DFT results

RPBE ΔSCF on r2SCAN+rVV10 geometries predicts that a surface W atom (bonded to 10 W, and to Si and Cl of the adsorbate; 0.1 Å above the adsorbate-free surface's top heavy atom; one of 2 alike) beside reacted SiHCl3 (split into Cl2HSi (on W) and Cl (on W)) on pristine W(110) (coverage 0.88 per nm²) (remark: its lab check passed, but had no case like this; other products may be lower) has a W 4f7/2 binding energy (referenced to the Fermi level, calibrated to one measured line) of 31.21 eV and a XPS chemical shift of W 4f7/2 from the substrate component of -0.18 eV.